Computed values

1. free-standing (110) slab of monoclinic (P21/c) HfO2 with 8 cation layers, HCl coverage of 3 per 38 Å² on each side: one-shot HSE06 on r2SCAN+rVV10 orbitals and geometries (remark: not checked against measurements; some molecules are loosely bound and turn easily; sensitive to the arrangement of H; the k-mesh can miss a band edge) electron affinity from the bulk band edge for the surface with the higher vacuum level 3.79 eV, electron affinity (EA) based on the bulk conduction band edge, on the side where the vacuum level is lower 3.76 eV